Computed values

DFT-r2SCAN run on amorphous phase of InGaZnO4 (270 K/ps quench), O atom (bonded to 2 In and 1 Zn at 1.93 to 2.05 Å), quenched, defect-free, sample ID 8 (remark: such values missed their lab check; a learned potential made the glass) finished: ¹⁷O quadrupole coupling constant (C_Q) = 4.34 MHz, quadrupolar asymmetry parameter ηQ = 0.78